Calculated properties

bare (-111) surface of monoclinic HfO2, O atom (bonded to C, and to Hf of the surface) of intact adsorbed CF3COOH, surface concentration Γ = 0.76 nm⁻²
functional: PBEsol ΔSCF on r2SCAN+rVV10 geometries
remark: its lab check passed, but had no case like this; at best metastable, as a reacted form is lower; a bond of the surface opens
binding energy Eb of the oxygen 1s level with respect to the vacuum level of the surface without adsorbates (calibrated to one measured line): 536.80 eV
oxygen 1s core-electron binding energy shift (ΔCEBE) from the same level in the substrate: 1.15 eV

SiH3CH3* on Co/Si-terminated CoSi(100) precovered with 8.5 Cl*/nm², cell cross-section 1.17 nm^2
functional: optB88-vdW//rev-vdW-DF2
remark: the same calculation in rev-vdW-DF2 missed its lab check on clean surfaces; the surface itself rearranges
adsorbate binding energy (negative = attractive): -0.37 eV

wurtzite GaN [P63mc], Cd on Ga's site next to Si on Ga's site, charge 0, C1 symmetry, local vibrational mode: the 8th highest of 10 found about its light atoms, in a phonon gap
functional: r2SCAN
remark: its lab check passed, but had no case like this; the defect has a further local mode, which wasn't calculated
harmonic vibrational frequency shift on substituting ³⁰Si for the defect's ²⁸Si: -5.9 cm⁻¹

V_O–N complex near the a-HfO2/a-Al2O3 interface, at a depth of 0.1 Å in amorphous Al2O3 from interface 1
functional: HSE06
remark: one site in one model; this method missed its lab check
isotropic 14N hyperfine parameter at the most spin-polarized atom in charge state 0: 24.8 MHz

HfO2 in the tetragonal P42/nmc structure with Gd replacing 6.25% of the cations, charge-balanced by vacancies on 1.56% of the O sites, lattice-matched to the polar phase's (001) plane under 0% biaxial strain, own minimum-energy orientation, cation disorder from a single Hf30Gd2O63 SQS
functional: HSE06 on r2SCAN+rVV10 geometries
remark: not checked against measurements; the tetragonal cell is distorted, and is tetragonal only on average; 4f levels left out
highest occupied state relative to that of the polar Pca2_1 film (anion alignment): -0.03 eV
CBO with respect to the polar Pca21 film, aligned at the anions: 0.96 eV

ordered In0.25Al0.75As [P-43m], Ni substitutional on Al (Ni_Al), atomically ordered alloy, growth limit most favourable to defect formation, nickel and aluminum chemical potentials of -0.36 and -1.02 eV, respectively, measured from the elements
functional: r2SCAN with HSE06 band edges
remark: not converged with the cell's size; not checked against measurements
charge-state +1 formation energy (EF at the VB maximum): 1.75 eV

C2H4 adsorption on Ge(100)-2×1 with a single Cl on each atom of every dimer, molecularly adsorbed at 0.78 per nm²
functional: RPBE-D3//r2SCAN+rVV10
remark: not checked against measurements; at best metastable, as a reacted form is lower in r2SCAN+rVV10
electronic adsorption energy ΔE_ads, exothermic negative: -0.17 eV

clean h-La2O3(0001) surface, ordered monolayer of the phosphonic acid C12H27O3P (R-PO(OH)2 → RPO3H* + H*, R = dodecyl, H* on a surface anion), 2.99 molecules per square nanometre, with 2 in the computational cell
functional: rev-vdW-DF2
remark: this kind of calculation missed its lab check; such tilts were far too large; protons moved, so the layer isn't quite the equation's product; includes a rearrangement of the surface
average chain tilt angle with respect to the surface normal: 58.5 degrees

C [Fd-3m], S on C's site next to interstitial C, charge +2, atom: S with 5 C at 1.67 to 1.76 Å, part of the defect
functional: HSE06 ΔSCF on r2SCAN geometries
remark: such values missed their lab check, which had only other elements; one k-point can split like atoms by about 0.3 eV
ΔEB(S 2p) relative to S_C (q = +2): -0.98 eV

zincblende GaAs [F-43m], antisite As on the Ga sublattice next to a Mg substitutional on Ga (As_Ga–Mg_Ga), q = -1
functional: r2SCAN
net Bader charge of one arsenic atom located 4.4 Å from the center of the defect, for the higher-valued of 2 kinds of site there: -0.57 e
average Bader charge of 2 Ga atoms 5.2 Å from the defect center: 0.66 e
average Bader charge of 2 Ga atoms 5.4 Å from the defect center: 0.67 e
Bader charge of one Ga atom 5.9 Å from the defect center: 0.66 e

cubic GaP, N substitutional on P next to a P vacancy (N_P–V_P), charge 0, spin 1/2, about C1 symmetry, nucleus: Ga with 4 P at 2.36 to 2.37 Å, 3.93 Å from the atom with the most spin
functional: PBEsol on HSE06 geometries
remark: this charge is never the stable one; the isotropic part lacks core polarization
Fermi contact term for ⁶⁹Ga: 82.4 MHz
anisotropic part (A∥ − a_iso)/2 of the ⁶⁹Ga hyperfine interaction: 4.04 MHz

α-cristobalite SiO2(101) with a single-silanol surface concentration of 4.9 × 10¹⁴ cm⁻², reaction O-La(iPrCp)2* + H2O + H2O → O-La(iPrCp)(OH)* + iPrCpH + H2O (co-reactant's ligand exchange; following O-H* + La(iPrCp)3 → O-La(iPrCp)2* + iPrCpH; the grafted La is bonded to two O and two OH of the surface), slab area 1.63 nm² per cell
functional: HSE06-D3(BJ)//r2SCAN+rVV10
theoretical electronic gap of the thin slab model with its surface states prior to the reaction step: 4.52 eV
slab HOMO energy vs. vacuum before reaction: -5.82 eV
lowest unoccupied eigenvalue of the slab prior to the step (E_vac = 0): -1.30 eV
theoretical thin-slab Eg at the TS including surface states: 4.58 eV
theoretical thin-slab band gap with surface states for the product surface after any gaseous product has desorbed: 4.63 eV
vacuum-aligned highest occupied eigenvalue of the slab in the final state without any gas-phase product: -5.86 eV

antipolar Pbca phase of ZrO2 with Ge and Ti substituted on 3.12% and 3.12% of the cation sites, respectively, fully relaxed, single Zr30GeTiO64 SQS
functional: HSE06 on r2SCAN+rVV10 geometries
remark: not checked against measurements
theoretical band gap (counting any defect levels): 4.67 eV

ordered Mg0.5Zn0.5O [Pmc2_1], interstitial Cu atom (Cu_i), ordered phase of the alloy
functional: G0W0@r2SCAN + r2SCAN relaxation energies
remark: a lower state may be missing; less sure for a partly filled d or f shell; an unsure finite-size correction; the host's gap may be too narrow; not converged with the cell's size; not checked against measurements
(2+/+) level relative to the valence band maximum: 1.02 eV

Ta [Im-3m], substitutional Cr on the Ta site at the 1/2⟨111⟩ edge dislocation, Burgers vector b = 1/2⟨111⟩, ξ = ⟨112⟩, glide on (110), linear defect density of 1 per 8.0 Å
functional: PBEsol
remark: the same calculation in r2SCAN missed its lab check
dislocation binding energy Eb (Eb > 0 means attraction): 0.62 eV

vanadium aluminum carbide (V2AlC) [P6_3/mmc], vacancy-mediated migration of Ta, replacing aluminum, with an aluminum-site vacancy as its partner
functional: PBEsol on r2SCAN geometries
remark: not checked against measurements
impurity–vacancy binding energy (positive if attractive): 0.00 eV